Computed values

Compound, Case, Theory, Remark, Result
clean (0001) facet of Ru, "inhibitor layer of benzoic acid (bound by PhCOOH → C7H5O2* + ½ H2), cell footprint 1.57 nm²", RPBE//r2SCAN+rVV10, r2SCAN+rVV10 missed its lab check on layers' densities and losses, "saturation coverage, until sites run out or further molecules gain over 2.0 eV less than the first 2.5 molecules per nm²"
RuCp2 adsorbed on amorphous SiO2 with 4.1 Si-CH3 per nm², "molecular adsorption, coverage 0.69 nm⁻²", ωB97M-V//r2SCAN+rVV10, "not checked against measurements; one small patch, and a learned potential made the glass", "adsorption energy, defined as E(adsorbate/surface) − E(surface) − E(free adsorbate) -0.60 eV"
gas-phase silyl group transfer between Si(OCH3)4 and Si2H6 producing CH3OSi(OCH3)(SiH3)OCH3 and SiH3OCH3, -, transition-state theory with Eckart tunneling on ωB97M-V//ωB97X-D3(BJ), not checked against measurements, log10 of the per-collision reaction probability at 100 °C in the high-pressure limit -31.5; log10 of the per-collision reaction probability at 200 °C in the high-pressure limit -26.1; log10 of the per-collision reaction probability at 300 °C in the high-pressure limit -22.6; log10 of the per-collision reaction probability at 400 °C in the high-pressure limit -20.0
"B:HfO2 in the antipolar Pbca phase, 6.25 cation% B, with compensating V_O on 1.56% of O sites", "cell and ions relaxed to zero stress, single Hf30B2O63 SQS cell", r2SCAN, not checked against measurements, smallest of the three pseudocubic lattice parameters 5.040 Å; middle pseudocubic lattice parameter 5.043 Å; longest pseudocubic lattice parameter 5.213 Å
"fluorinated wurtzite ZnO(0001) surface with 5.6 bridging F atoms per nm², following uptake of 1.8 HF molecules per nm²", "removal of one surface atom as ZnF2(g), simulation cell with a 1.08 nm² cross-section parallel to the surface", rev-vdW-DF2//r2SCAN+rVV10, "not checked against measurements; a rebuilt layer, which a real surface needn't reach; an upper bound; the polar slab has an unscreened field", "removal energy at the easiest site found, with any ligands taken from the surface 3.47 eV"
gaseous GaMe(AsH3)⁺, "doublet, cation of: (arsine)(methyl)gallium", ωB97X-D3(BJ), -, net Hirshfeld charge on the Ga atom 0.53 e; Hirshfeld fragment charge of the CH3 ligand 0.01 e; Hirshfeld charge on the arsine ligand 0.46 e; Hirshfeld ρ_s(Ga) 0.65; Hirshfeld spin on the Me ligand 0.21; Hirshfeld spin population on the arsine ligand 0.13
gas-phase reaction MoCl5 + Si(OCH3)(OSiH3)3 → Mo(OSi(OSiH3)3)Cl4 + CH3Cl, second reactant: a molecular model of a methoxy group; surface modeled: silica, r2SCAN-D4//ωB97X-D3(BJ), not checked against measurements, enthalpy of reaction at 298 K -61.5 kJ mol⁻¹
protonolysis reaction SiH2Cl2(g) + (CH3)3CNH2(g) → SiHCl2NHC(CH3)3(g) + H2(g), -, ωB97X-D3(BJ), -, internuclear separation of the reacting Si–H bond in the first reactant 1.47 Å; Mayer's bond order for the reacting silicon-hydrogen bond in the first-listed reactant 0.94; Si partial charge in the first reactant (Hirshfeld scheme) 0.35 e; separation between the H and N atoms of the second reactant's reacting bond 1.02 Å; H–N Mayer bond order in the second reactant (reacting bond) 0.99